DFT results

ωB97M-V//ωB97X-D3(BJ) gives gaseous WCp (name: (cyclopentadienyl)tungsten) (remark: a ground state's spin is unsure; a structure keeps a stray imaginary mode) a W 6s share of the orbital emptied by vertical ionization of 75 %, a W 5d share of the orbital emptied by vertical ionization of 8 %, a C 2p share of the orbital emptied by vertical ionization of 4 %, a share of the orbital emptied by vertical ionization that lies outside the free atoms' occupied shells of 10 % and a root-mean-square radius of the orbital emptied by vertical ionization of 1.9 Å.
ωB97M-V//ωB97X-D3(BJ) gives gaseous W(NMe2) (name: (dimethylamido)tungsten) a W 6s share of the orbital emptied by vertical ionization of 84 %, a W 5d share of the orbital emptied by vertical ionization of 11 % and a root-mean-square radius of the orbital emptied by vertical ionization of 1.9 Å.